| Formula | Case | Theory | Remark | Electric quadrupole coupling constant C_Q of the O-17 nucleus [MHz] | Asymmetry parameter of the nuclear quadrupole interaction |
|---|---|---|---|---|---|
| amorphous InGaZnO4 cooled from the melt at 270 K/ps | O atom (bonded to 1 In and 2 Ga at 1.83 to 2.38 Å), quenched, defect-free, sample ID 6 | r²SCAN | such values missed their lab check; a learned potential made the glass | 5.77 | 0.58 |